Compound & Case & Theory & Remark & Result \\
\hline
SiI$_2$CH$_3$ adsorbate on TaSi$_2$(10-12), Si-terminated & - & rev-vdW-DF2 & - & d$_{min}$(Si–Ta), adsorbate Si to surface Ta 2.58 Å; d$_{min}$(I–Ta), adsorbate I to surface Ta 3.14 Å; intramolecular C–H bond length of the adsorbed species 1.10 Å; intramolecular C–Si bond length of the adsorbed species 1.89 Å; longest Si-I bond length in the adsorbate 2.69 Å \\
Si$_2$Cl$_6$ on a distorted clean cubic TaN(100) surface & 0.65 intact molecules per nm² & r2SCAN+rVV10 & partly dissociated, with a bond stretched by over 18%; the thin slab distorts; the surface is metastable, as it has a lower form & d$_{min}$(Si_ads-Ta_surf) 2.82 Å; d$_{min}$(Cl_ads-Ta_surf) 2.50 Å; d$_{min}$(Si_ads-N_surf) 1.78 Å; largest Δr(Si–Cl) upon adsorption 0.488 Å; largest change in Si–Si bond distance upon adsorption 0.409 Å \\